First-principles data

I₄MnRb₂ [I4/mmm, #139], (001) biaxial strain, ε = -2.25%
functional: LDA
total magnetic moment per atom: 0.0 μ_B/atom

Pb₃S₂Se [P3̄m1, #164]
functional: GGA-PBEsol
cell parameter a: 4.220 Å
lattice parameter c: 10.33 Å
density ρ: 7.966 g/cm³
average distance from each atom to its closest neighbor: 2.971 Å

t-zirconium oxide, uniaxial strain ε = +1% along [001]
functional: HSE
computed minimum direct energy gap: 5.836 eV
lab value: ZrO2 (tetragonal, P42/nmc): smallest direct gap 5.87 eV (film, nanostructure, 5 nm layers in Al2O3 nanolaminate, Al2O3 absorption subtracted, optical transmission and reflection)

AgGaHg₂S₄ [I4̄2m, #121]
functional: MS1
computed minimum direct energy gap: 0.396 eV

K4Na3LiS2Se2 [Fmm2]
functional: GGA-PBEsol
bulk modulus B: 24 GPa

Ge₂Ti₂VZr [P4̄m2, #115], (001) biaxial strain, ε = -1%
functional: PBEsol+SOC
N(E) within ~0.2 eV of EF: 0.869 states/eV per atom

HfS₄V [P2/m, #10]
functional: rVV10
lowest Γ-point phonon frequency excluding acoustic modes (imaginary reported as negative): 39.96 cm^-1

TiRu3 [P63/mmc]
functional: HSE
volume: 14 Å3/atom

Ag₅Nb [P4/mmm, #123]
functional: HSE
lowest Γ-point phonon frequency excluding acoustic modes (imaginary reported as negative): 49.63 cm^-1

cesium hexaiodotellurate [Fm3̄m, #225]
functional: GGA-PBEsol
E_form: -1.0 eV per atom

Ni4InGe3 [Im-3m]
functional: optB86b-vdW
volume: 14 Å3/atom

BeZn2STe2 [P63mc], +3% biaxial strain in the (11-20) plane, other dimensions held
functional: PET-OMAD-S (machine-learned potential)
strain energy: 17.44 meV per atom
mean in-plane normal stress in the tension-positive convention: 3.761 GPa